Ga4TeS3 (P3m1), -2.25% biaxial strain in the (0001) plane
functional: r²SCAN+rVV10
mean atomic volume: 22.9 Å³ per atom

Sr₄Ga₆O₁₂Te (No. 217)
functional: DFT-HSE06
theoretical smallest direct gap: 3.199 eV

MgZrRu₄ (No. 216), under biaxial strain of +3% in the (001) plane, other dimensions fixed
functional: DFT-HSE06
lowest ω_opt(Γ) (< 0 if imaginary): -85.15 cm^-1

CaBiSe₃ (No. 12)
functional: DFT-PBEsol
remark: doubtful
electron band mass: 0.36 m0

K₂Na₂TiTe₄ (No. 21)
functional: r²SCANh
theoretical bandgap energy: 2.19 eV

Mo₃AlGa₂Sb₃ (No. 42), (100) in-plane biaxial strain of -0.8%
functional: WC
DOS within ~0.2 eV of EF: 0.149 states/eV per atom

NbRuIrMo (Pmmm)
functional: DFT-r2SCAN
volumetric mass density: 13.16 g/cc
average nearest-neighbor distance: 2.756 Å
lattice parameter along the a axis: 3.819 Å
unit-cell parameter b: 3.975 Å
cell parameter along the c axis: 4.006 Å
Mo-site bond length averaged over the 12 nearest neighbours: 2.782 Å

ordered Ge₀.₇₅Sn₀.₂₅S₀.₇₅Se₀.₂₅ (No. 160)
functional: DFT-PBEsol
formation enthalpy: -0.31 eV atom⁻¹

ZrWCoSi₂ (No. 119), (110) in-plane biaxial strain of +1.5%
functional: DFT-PBEsol
remark: without LO-TO splitting
ω_max(Γ): 492 cm^-1

ordered CdSe₀.₇₅Te₀.₂₅ (No. 8)
functional: DFT-r2SCAN
formation enthalpy: -0.70 eV atom⁻¹

MgPt₂Sn (No. 139)
functional: MACE-MPA-0 (machine-learned potential)
remark: doubtful: it relaxed to a cell whose proportions differ from the given one's by over 8%
lowest ω_opt(Γ) (< 0 if imaginary): 53.13 cm^-1

LaOsSi₃ (No. 107)
functional: DFT-r2SCAN
DOS within ~0.2 eV of EF: 0.352 states/eV per atom